According to LAK ΔSCF on r2SCAN geometries, an O atom (neighbours Zn at 2.02 Å (which has 4 O), Ga at 2.07 Å (5 O), Zn at 2.10 Å (4 O), In at 2.21 Å (5 O); 3.83 Å from the defect) at an O vacancy (charge +2; the missing O was bonded to 4 Zn; nearest metals Zn at 2.0 Å, Zn at 2.1 Å, Zn at 2.1 Å, Zn at 2.3 Å and Ga at 3.3 Å) in amorphous 5:1:6 indium-gallium-zinc oxide (remark: not checked against measurements; a learned potential made the glass; without the cell's charged background, about 0.2 eV higher per unit of positive charge) has an O 1s core-level shift (CLS) from the mean O binding energy in the pristine film of 0.18 eV. According to HSE06 ΔSCF on r2SCAN+rVV10 geometries, an O atom (in a molecule with no bond to the surface; bonded to C; accepting an H bond from O) of intact adsorbed CF3COOH on (101)-oriented α-cristobalite SiO2 with surface concentrations of 2.4 × 10¹⁴ OSi(CH3)3/cm² and 2.4 × 10¹⁴ OH/cm² (adsorbate coverage of 0.61 per nm²) (remark: not checked against measurements; one of several forms of this termination; at best metastable, as a reacted form is lower) has an O 1s binding energy minus that of O bonded to C in gaseous CF3COOH of -1.53 eV. At the r2SCAN ΔSCF on r2SCAN+rVV10 geometries level, an O atom (bonded to 2 Si of the surface; O-surface Si 1.63 to 1.71 Å) of reacted RuO4 (split into ORu (on Si) and 3 × O (on Si)) on Si(100)-(2×1), with one NH2 and one H on each dimer, and every NH2 on the same side of the row (coverage 0.85 per nm²) (remark: not checked against measurements; other products may be lower) shows an O 1s binding energy minus that of O bonded to Ru in gaseous RuO4 of -4.33 eV, an initial-state term of ΔE_B(O 1s) relative to O attached to Ru in RuO4 gas of -3.10 eV and a core-hole screening part of the O 1s CLS relative to O bonded to Ru in an isolated RuO4 molecule of -1.23 eV. At the HSE06 ΔSCF on r2SCAN+rVV10 geometries level, an O atom (in HO2; bonded to O, and to 3 La of the surface) of the adsorbed product of the step OH* + H2O2 → OOH* + H2O on hydroxylated hexagonal La2O3(0001) with a surface OH concentration of 10.0 × 10¹⁴ cm⁻² (adsorbate coverage of 0.83 per nm²) (remark: not checked against measurements; one of several forms of this termination; the surface is metastable, as it has a lower form; the product may have lower forms; a little less sure, as it converged slowly) shows an O 1s binding energy shift relative to the O atom bonded to H and O in gas-phase H2O2 of -5.66 eV. At the LAK ΔSCF on r2SCAN geometries level, an O atom (neighbours Ga at 1.81 Å (which has 4 O), Ga at 1.85 Å (4 O), Ga at 2.17 Å (4 O); 2.59 Å from the defect) at an O vacancy with one H 2.6 Å away (charge -1; as H on metal; the missing O was bonded to 3 Ga; the metals nearest to the vacant site are Ga at 1.4 Å, Ga at 1.6 Å, Ga at 2.2 Å, Ga at 3.4 Å and Zn at 3.4 Å) in amorphous Ga-Zn oxide (Ga:Zn = 2:1) (remark: not checked against measurements; a learned potential made the glass; metals trap two of the electrons; without the cell's charged background, about 0.2 eV higher per unit of positive charge) shows an O 1s core-level shift (CLS) from the mean O binding energy in the pristine film of -0.17 eV. According to HSE06 ΔSCF on r2SCAN geometries, an O atom (of a hydroxyl; neighbours Ga at 1.90 Å (which has 5 O), In at 2.08 Å (5 O); H at 0.966 Å; 0.97 Å from the defect) at interstitial H (charge +1; as a hydroxyl; nearest metals In at 2.5 Å, Ga at 2.5 Å, Ga at 2.7 Å, Ga at 3.1 Å and Ga at 3.1 Å) in In-Ga-O in the amorphous phase (In:Ga at. ratio 1:1) (remark: a learned potential made the glass; includes a lasting rearrangement of the glass; without the cell's charged background, about 0.2 eV higher per unit of positive charge) has an O 1s core-level shift (CLS) from the mean O binding energy in the pristine film of 1.78 eV. At the HSE06 ΔSCF on r2SCAN geometries level, Sc_Hf-S_O in monoclinic hafnium oxide (charge +1, on the O site with 3 Hf at 2.04 to 2.14 Å, atom: O with 1 S at 1.70 Å, 2 Hf at 2.14 to 2.22 Å and 1 Sc at 2.27 Å, 1.7 Å from the defect) (remark: such values missed their lab check) shows an O 1s core-level shift relative to the same site in the perfect crystal of 2.27 eV and a ΔE_B(O 1s) relative to the perfect-crystal O site average of 2.01 eV. At the HSE06 ΔSCF on r2SCAN geometries level, the O atom (of those within 4 Å) whose 1s level changes most at an O vacancy (charge +2) in amorphous In-Ga oxide (In:Ga = 1:2) (remark: not checked against measurements; a learned potential made the glass; without the cell's charged background, about 0.2 eV higher per unit of positive charge; some sites include a lasting rearrangement of the glass) shows an average O 1s binding energy shift of 37 sites with respect to the O average in the defect-free film of 0.39 eV, an O 1s chemical shift with respect to the average O 1s binding energy in the defect-free film, lowest of 37 sites of -0.62 eV, an O 1s core-level binding energy shift relative to the O average in the defect-free film (maximum over 37 sites) of 1.17 eV, a mean O 1s binding energy of the 8 sites bound to 3 Ga minus that of all O atoms in the defect-free film of 0.75 eV, a site-averaged oxygen 1s core-electron binding energy shift (ΔCEBE) for the 5 sites bonded to 2 indium and 1 gallium atoms, relative to the oxygen mean in the defect-free film of -0.01 eV and a site-averaged oxygen 1s core-electron binding energy shift (ΔCEBE) for the 6 sites bonded to 2 indium and 2 gallium atoms, relative to the oxygen mean in the defect-free film of 0.47 eV. At the HSE06 ΔSCF on r2SCAN geometries level, an O atom (neighbours Ga at 1.88 Å (which has 5 O), In at 2.01 Å (4 O), In at 2.09 Å (6 O)) in In-Ga-O in the amorphous phase (In:Ga at. ratio 1:5) (pristine, quenched model 7) (remark: not checked against measurements; a learned potential made the glass) shows an O 1s core-level shift (CLS) from the mean O binding energy in the pristine film of 0.02 eV. According to HSE06 ΔSCF, an O atom (bonded to 1 H at 1.00 Å, 1 C at 1.49 Å and 1 Si at 1.90 Å; bonded to the added H; 0.6 Å into the amorphous SiO2 from the interface) at an O vacancy with added H (charge +1; 0.7 Å into the amorphous SiO2 from the interface) in a stack of SiO2/4H-SiC(11-20) (remark: atoms' shifts narrowly missed their lab check; one small model of the interface; the passivant doesn't stay bonded at the defect) has an O 1s BE shift vs. the same atom without the defect of 3.03 eV. At the r2SCAN ΔSCF on r2SCAN+rVV10 geometries level, an O atom (in C2H3O2, which has no bond to the surface; bonded to C; accepting 2 H bonds from N; one of 2 alike) of reacted acetic acid (split into C2H3O2 (with no bond to the surface) and H (on N)) on NH2/H-terminated GaN(10-10) (one NH2 on each top-layer Ga, one H on each top-layer N) (adsorbate coverage of 1.01 per nm²) (remark: not checked against measurements; other products may be lower) shows an O 1s binding energy minus that of O bonded to C in gaseous AcOH of -3.24 eV, an initial-state term of ΔE_B(O 1s) relative to O attached to C in AcOH gas of -1.36 eV and a core-hole screening part of the O 1s CLS relative to O bonded to C in an isolated AcOH molecule of -1.88 eV. At the HSE06 ΔSCF level, an O atom (bonded to 2 Al at 1.75 to 1.85 Å and 1 Ga at 1.96 Å; 3.9 Å from the defect's centre; 1.1 Å into the amorphous Al2O3 from the interface at the Ga face (0001) of GaN) at an N vacancy (charge +3; 1.5 Å into the GaN from the interface at the Ga face (0001) of GaN) in a stack of GaN(0001)–Al2O3 interface structure (remark: atoms' shifts narrowly missed their lab check; one small model of the interface; the glass has partly ordered; includes a wider rearrangement of the stack; atoms move off their sites) shows an O 1s BE shift vs. the same atom without the defect of 1.87 eV. According to r2SCAN ΔSCF, an O atom (neighbours Ga at 1.95 Å (which has 3 O), In at 2.14 Å (5 O), In at 2.15 Å (6 O), In at 2.36 Å (6 O); 3.03 Å from the defect) at an O vacancy holding one H (charge +1; as H on metal; the missing O was bonded to 1 In, 1 Ga and 2 Zn; nearest metals Ga at 1.9 Å, Zn at 2.3 Å, In at 2.5 Å, Zn at 2.6 Å and Ga at 3.2 Å) in amorphous 3:2:1 indium-gallium-zinc oxide (remark: not checked against measurements; a learned potential made the glass; includes a lasting rearrangement of the glass; without the cell's charged background, about 0.2 eV higher per unit of positive charge) has an O 1s core-level shift (CLS) from the mean O binding energy in the pristine film of 0.77 eV. According to r2SCAN ΔSCF, Sc_Al-O_N in aluminum nitride (charge -1, atom: O with 3 Al at 1.77 to 1.95 Å and 1 Sc at 2.08 Å, part of the defect) (remark: such values missed their lab check) has an O 1s binding energy minus that of oxygen substituting for nitrogen in charge state +1 of -3.04 eV, an O 1s BE shift due to initial-state effects, relative to the O-on-N defect at q = +1 of -3.10 eV and a final-state relaxation contribution to the O 1s BE shift (reference: O on the N sublattice at charge +1) of 0.06 eV. At the HSE06 ΔSCF on r2SCAN geometries level, an O atom (of a hydroxyl; neighbours Zn at 1.94 Å (which has 4 O), Zn at 2.11 Å (4 O); H at 0.974 Å; 0.97 Å from the defect) at interstitial H (charge -1; as a hydroxyl; nearest metals Zn at 2.4 Å, Ga at 2.6 Å, Zn at 2.6 Å, Ga at 2.6 Å and Zn at 3.0 Å) in Ga-Zn-O in the amorphous phase (Ga:Zn at. ratio 1:2) (remark: a learned potential made the glass; metals trap two of the electrons, and in HSE06 such forms are almost never as stable as charge +1; without the cell's charged background, about 0.2 eV higher per unit of positive charge) shows an O 1s core-level shift (CLS) from the mean O binding energy in the pristine film of 0.02 eV. At the HSE06 ΔSCF on r2SCAN geometries level, an O atom (neighbours Ga at 1.82 Å (which has 4 O), Ga at 1.89 Å (4 O), In at 2.12 Å (6 O); 2.58 Å from the defect) at interstitial H (charge -1; as H on metal; nearest metals Ga at 1.7 Å, Zn at 1.7 Å, Zn at 2.7 Å, Ga at 3.3 Å and Ga at 3.3 Å) in amorphous InGaZnO4 (remark: not checked against measurements; a learned potential made the glass; usually not the lowest form at this charge; includes a lasting rearrangement of the glass; without the cell's charged background, about 0.2 eV higher per unit of positive charge) shows an O 1s core-level shift (CLS) from the mean O binding energy in the pristine film of -0.14 eV. At the PBEsol ΔSCF on HSE06 geometries level, an O atom (bonded to 2 Al at 1.73 to 2.11 Å and 1 Hf at 2.00 Å; 3.4 Å from the defect's centre; 0.5 Å into the amorphous Al2O3 from the interface) at interstitial H (charge +1; 1.9 Å into the amorphous Al2O3 from the interface) in a stack of a-HfO2 on a-Al2O3 (remark: atoms' shifts narrowly missed their lab check; one small model of the interface) shows a ΔBE(O 1s) vs. the interior mean of defect-free amorphous Al2O3 of 0.23 eV, an O 1s core-level shift in the initial-state approximation, relative to the average for atoms inside the amorphous Al2O3 in the absence of the defect of 0.60 eV and a final-state contribution to the O 1s core-level shift relative to the mean line inside defect-free amorphous Al2O3 of -0.37 eV. According to PBEsol ΔSCF on HSE06 geometries, an O atom (bonded to 2 Hf at 1.95 to 1.97 Å with an angle of 112°; 4.5 Å from the defect's centre; 0.3 Å into the monoclinic HfO2 from the interface) at interstitial H (charge -1; 4.1 Å into the amorphous SiO2 from the interface) in a stack of (001)-oriented monoclinic HfO2 on amorphous SiO2 (remark: atoms' shifts narrowly missed their lab check; one small model of the interface) has a ΔBE of O 1s (reference: mean line inside monoclinic HfO2, defect absent) of -1.34 eV, an initial-state binding-energy shift ΔE_init of O 1s w.r.t. the interior average of pristine monoclinic-phase HfO2 of -1.36 eV and an O 1s final-state shift relative to the mean line of the defect-free monoclinic HfO2 interior of 0.02 eV. At the r2SCAN ΔSCF on HSE06 geometries level, an O atom (bonded to 1 H at 0.98 Å and 1 Si at 1.66 Å with an angle of 115°; bonded to the added H; 0.4 Å into the amorphous InGaZnO4 from the interface) at an O vacancy with added 2 H (charge +4; 0.2 Å into the amorphous SiO2 from the interface) in a stack of atomistic model 2 of the all-amorphous SiO2-on-InGaZnO4 stack (remark: atoms' shifts narrowly missed their lab check; one small model of the interface; atoms move off their sites; the passivant doesn't stay bonded at the defect) shows an O 1s BE shift vs. the same atom without the defect of 3.19 eV. According to r2SCAN ΔSCF on HSE06 geometries, an O atom (bonded to 3 Ga at 1.96 to 2.03 Å; 0.1 Å from the defect's centre; 1.3 Å into the GaN from the interface at the Ga face (0001) of GaN) at an N vacancy (charge +1; 1.3 Å into the GaN from the interface at the Ga face (0001) of GaN) in a stack of slab of GaN with SiO2-covered polar faces (remark: atoms' shifts narrowly missed their lab check; one small model of the interface; atoms move off their sites; includes this model's interface dipole) has a ΔBE(O 1s) vs. the interior mean of defect-free amorphous SiO2 of 0.22 eV. According to r2SCAN ΔSCF, an O atom (neighbours Zn at 1.93 Å (which has 4 O), Zn at 1.94 Å (4 O), Zn at 1.95 Å (4 O), Zn at 1.97 Å (4 O)) in amorphous Ga-Zn oxide (Ga:Zn = 1:5) (defect-free, quenched sample 7) (remark: not checked against measurements; a learned potential made the glass) has an O 1s core-level shift (CLS) from the mean O binding energy in the pristine film of -0.01 eV. According to LAK ΔSCF on r2SCAN geometries, an O atom (of a hydroxyl; neighbours Zn at 1.99 Å (which has 4 O), Zn at 2.14 Å (5 O), In at 2.26 Å (5 O); H at 0.989 Å; 0.99 Å from the defect) at interstitial H (charge -1; as a hydroxyl; nearest metals Zn at 2.5 Å, Zn at 2.6 Å, Zn at 2.6 Å, Zn at 2.6 Å and In at 2.7 Å) in amorphous In-Ga-Zn oxide (In:Ga:Zn = 1:1:2) (remark: a learned potential made the glass; it may ionize in a larger cell; metals trap two of the electrons, and in HSE06 such forms are almost never as stable as charge +1; includes a lasting rearrangement of the glass; without the cell's charged background, about 0.2 eV higher per unit of positive charge) has an O 1s core-level shift (CLS) from the mean O binding energy in the pristine film of 0.65 eV. At the r2SCAN ΔSCF level, the O atom (of those within 4 Å) whose 1s level changes most at interstitial H (charge -1) in amorphous 4:1:1 indium-gallium-zinc oxide (remark: not checked against measurements; a learned potential made the glass; without the cell's charged background, about 0.2 eV higher per unit of positive charge; some sites aren't minima in HSE06; some sites include a lasting rearrangement of the glass; most sites probably have a lower form) shows an average O 1s binding energy shift of 28 sites with respect to the O average in the defect-free film of -0.30 eV, an O 1s chemical shift with respect to the average O 1s binding energy in the defect-free film, lowest of 28 sites of -1.00 eV, an O 1s core-level binding energy shift relative to the O average in the defect-free film (maximum over 28 sites) of 0.70 eV, a site-averaged oxygen 1s core-electron binding energy shift (ΔCEBE) for the 3 sites bonded to 2 indium and 1 gallium atoms, relative to the oxygen mean in the defect-free film of -0.09 eV, an O 1s BE shift vs. the defect-free film's O mean (average of the 3 sites with 2 In, 1 Ga, and 1 Zn nearest neighbors) of -0.25 eV and a site-averaged oxygen 1s core-electron binding energy shift (ΔCEBE) for the 4 sites bonded to 2 indium and 1 zinc atoms, relative to the oxygen mean in the defect-free film of -0.73 eV. According to PBEsol ΔSCF on HSE06 geometries, an O atom (bonded to 2 Zr at 2.12 to 2.29 Å and 2 Hf at 2.16 to 2.18 Å; 2.5 Å from the defect's centre; 5.2 Å into the orthorhombic Hf0.5Zr0.5O2 from the interface) at an O vacancy (charge 0; 4.5 Å into the orthorhombic Hf0.5Zr0.5O2 from the interface) in a stack of orthorhombic Hf0.5Zr0.5O2(100) on amorphous SiO2 (remark: atoms' shifts narrowly missed their lab check; one small model of the interface; the alloy is an ordered stand-in) has a ΔE_B(O 1s) relative to the mean defect-free o-Hf0.5Zr0.5O2 line of 0.38 eV, an initial-state effect on the O 1s core-level shift relative to the mean O 1s line of defect-free orthorhombic Hf0.5Zr0.5O2 of 0.45 eV and a final-state contribution to the O 1s core-level shift relative to the average line inside defect-free orthorhombic Hf0.5Zr0.5O2 of -0.07 eV. According to PBEsol ΔSCF on r2SCAN geometries, an O atom (bonded to 3 W at 2.01 to 2.19 Å; 3.2 Å from the defect's centre; 1.1 Å outside the electrode's outer plane) at La on Hf's site (2.7 Å into the monoclinic HfO2(010) from the electrode's outer plane) in a stack of W(110)/m-HfO2(010)/W(110) stack with 5.6 extra O atoms per nm² (remark: atoms' shifts narrowly missed their lab check; one small model of the interface; includes a wider rearrangement of the stack; atoms move off their sites; the shift's zero is unsure by a few tenths of an eV) has an O 1s binding energy shift referenced to the average in defect-free monoclinic HfO2(010) at 3–5.5 Å from the metal of -0.32 eV, an O 1s initial-state BE shift relative to the average for atoms between 3 and 5.5 Å from the metal in pristine monoclinic HfO2(010) of 0.64 eV and a final-state part of the O 1s CLS vs. the mean line in pristine m-HfO2(010) at 3–5.5 Å from the metal of -0.96 eV. According to r2SCAN ΔSCF on HSE06 geometries, an O atom (bonded to 4 Hf at 2.09 to 2.51 Å; 4.2 Å from the defect's centre; 3.6 Å into the amorphous HfO2 from the SiO2/HfO2 interface nearest the channel's upper face) at an O vacancy (charge +2; 4.5 Å into the amorphous HfO2 from the SiO2/HfO2 interface nearest the channel's upper face) in a stack of HfO2/SiO2 bilayer on (001) silicon (remark: atoms' shifts narrowly missed their lab check; one small model of the interface; includes a wider rearrangement of the stack; a final state kept from drawing electrons into an empty level; without the defect, a final state kept from drawing electrons into an empty level) has an O 1s BE shift vs. the same atom without the defect of 0.71 eV. According to HSE06 ΔSCF on r2SCAN geometries, an O atom (neighbours Ga at 1.90 Å (which has 4 O), In at 2.09 Å (5 O), In at 2.22 Å (6 O), In at 2.43 Å (6 O); 2.0 Å from the defect) at an O vacancy (charge +2; the missing O was bonded to 2 In and 1 Ga; nearest metals Ga at 1.7 Å, In at 2.1 Å, In at 2.3 Å, In at 3.2 Å and Ga at 3.3 Å) in amorphous In-Ga-Zn oxide (In:Ga:Zn = 3:1:1) (remark: not checked against measurements; a learned potential made the glass; without the cell's charged background, about 0.2 eV higher per unit of positive charge) has an O 1s core-level shift (CLS) from the mean O binding energy in the pristine film of 0.82 eV. According to LAK ΔSCF on r2SCAN geometries, an O atom (of a hydroxyl; neighbours In at 2.12 Å (which has 5 O), Zn at 2.17 Å (4 O), In at 2.35 Å (6 O); H at 0.987 Å; 0.99 Å from the defect) at interstitial H (charge -1; as a hydroxyl; nearest metals In at 2.3 Å, Zn at 2.4 Å, In at 2.5 Å, In at 2.7 Å and In at 2.9 Å) in amorphous In-Ga-Zn oxide (In:Ga:Zn = 10:1:1) (remark: a learned potential made the glass; it may ionize in a larger cell; metals trap two of the electrons, and in HSE06 such forms are almost never as stable as charge +1; includes a lasting rearrangement of the glass; without the cell's charged background, about 0.2 eV higher per unit of positive charge) has an O 1s core-level shift (CLS) from the mean O binding energy in the pristine film of 1.55 eV. According to HSE06 ΔSCF on HSE06+D3(BJ) geometries, an O atom (bonded to 3 Al at 1.81 to 1.92 Å; 2.6 Å from the defect's centre; 3.2 Å into the amorphous Al2O3 from the interface) at an O dangling bond (backed by two Al) with F in place of the O (charge 0; 2.0 Å into the amorphous Al2O3 from the interface) in a stack of a-Al2O3 on monolayer MoS2 (remark: atoms' shifts narrowly missed their lab check; one small model of the interface) has an O 1s BE shift vs. the same atom without the defect of 0.15 eV. According to PBEsol ΔSCF on HSE06 geometries, an O atom (bonded to 3 Al at 1.78 to 1.89 Å; 3.0 Å from the defect's centre; 3.1 Å into the amorphous Al2O3 from the interface) at an O vacancy with added 2 H (charge 0; 1.3 Å into the amorphous Al2O3 from the interface) in a stack of a-Al2O3 on a-SiO2 (remark: atoms' shifts narrowly missed their lab check; one small model of the interface) has an O 1s BE shift vs. the same atom without the defect of 0.01 eV, an initial-state part of the defect-induced O 1s BE shift (same atom, with vs. without the defect) of 0.14 eV and a final-state component of the O 1s CLS vs. the same atom in the defect-free cell of -0.13 eV. According to LAK ΔSCF on r2SCAN geometries, an O atom (of a hydroxyl; neighbours Zn at 2.03 Å (which has 5 O), Zn at 2.19 Å (4 O), In at 2.28 Å (6 O); H at 0.982 Å; 0.98 Å from the defect) at an O vacancy holding two H (charge +2; as one H on metal and a hydroxyl; the missing O was bonded to 2 Ga and 1 Zn; nearest metals Ga at 1.8 Å, Ga at 1.9 Å, Zn at 2.6 Å, Zn at 3.2 Å and Ga at 3.4 Å) in amorphous 1:3:6 indium-gallium-zinc oxide (remark: a learned potential made the glass; without the cell's charged background, about 0.2 eV higher per unit of positive charge) has an O 1s core-level shift (CLS) from the mean O binding energy in the pristine film of 1.73 eV. According to HSE06 ΔSCF on r2SCAN geometries, an O atom (neighbours Zn at 2.01 Å (which has 5 O), In at 2.10 Å (6 O), In at 2.10 Å (5 O), In at 2.27 Å (6 O)) in amorphous 5:1:3 indium-gallium-zinc oxide (pristine, quenched model 6) (remark: not checked against measurements; a learned potential made the glass) has an O 1s core-level shift (CLS) from the mean O binding energy in the pristine film of -0.38 eV.